{"formula": "the reaction CH2C(C)CH2O* + O* → CH2C(C)CHO* + OH* on Ru(10-15)", "xc": "rev-vdW-DF2", "remark": "this method missed its lab check", "activation barrier from the separately adsorbed reactants [eV]": 1.49}
{"formula": "reaction Mo(CH2CHCH2)Cp(CO)2* + H* → Mo(CH2CHCH2)(CO)2* + CpH* on Mo(110) precovered with 4.6 H per nm²", "case": "slab area 1.75 × 10⁻¹⁴ cm² per cell", "xc": "rev-vdW-DF2", "remark": "this method missed its lab check on clean surfaces' barriers; a bond is so stretched that an adsorbate may be little more than its pieces; an adsorbed state may be short-lived; the barrier may be far too high, as the path may not begin at the reactant's lowest pose; the barrier may be too low, as DFT didn't follow the whole path; DFT didn't follow the whole path", "activation barrier from the separately adsorbed reactants [eV]": 2.95}